First-principles data

InGaZnO₄ quenched into the amorphous state at 270 K ps⁻¹, H that isn't a hydroxyl's at an O vacancy holding one H (charge 0; with one electron trapped on metals)
functional: LAK on r²SCAN geometries
remark: not checked against measurements; a learned potential made the glass; such forms are almost never the stable ones; some sites may ionize in a larger cell; some sites aren't minima in HSE06
¹H isotropic hyperfine coupling a_iso averaged over 11 sites: 29 MHz
lowest ¹H Fermi contact hyperfine coupling among 11 sites: 5 MHz
highest isotropic hyperfine constant a_iso of ¹H across 11 sites: 125 MHz
1σ width of the distribution of ¹H isotropic hyperfine couplings over 11 sites: 35 MHz

amorphous gallium zinc oxide with an atomic Ga:Zn ratio of 1:1, H atom (neighbours Zn at 1.76 Å (which has 4 O); nearest O at 2.22 and 2.44 Å) with the most spin in its sphere at interstitial H (charge 0; as H on metal; nearest metals Zn at 1.8 Å, Ga at 2.6 Å, Ga at 2.7 Å, Ga at 2.8 Å and Ga at 2.9 Å)
functional: r2SCAN
remark: a learned potential made the glass; this form is never the stable one in HSE06
isotropic ¹H HFCC: 1079 MHz
¹H hyperfine interaction along the principal axis of weakest coupling: 1074 MHz
A_mid(¹H) (hyperfine principal value of intermediate magnitude): 1080 MHz
¹H hyperfine interaction along the principal axis of strongest coupling: 1083 MHz